DFT results

Crystal	Space group	System	Theory	Isotropic ¹⁷O hyperfine constant A_iso [MHz]	¹⁷O anisotropic HFCC A_aniso (A∥ = A_iso + 2A_aniso) [MHz]	¹⁷O CQ [MHz]	Spin density integrated over the atom's Voronoi cell [electrons]
monoclinic HfO2	P21/c	Nb on Hf's site next to Y on Hf's site, charge +1, spin 1/2, about C1 symmetry, nucleus: O with 3 Hf at 2.03 to 2.16 Å, 2.74 Å from the atom with the most spin	DD-PBE0 on HSE06 geometries	-10.0	-11.1	-1.36	0.064
α-Al2O3	-	Y–Zr complex (Y_Al–Zr_Al), charge -1, spin 1, about C1 symmetry, nucleus: O with 2 Al at 1.73 to 1.81 Å, 1 Y at 2.10 Å and 1 Zr at 2.14 Å, 2.14 Å from the atom with the most spin	DD-PBE0 on HSE06 geometries	3.27	1.55	-2.58	0.082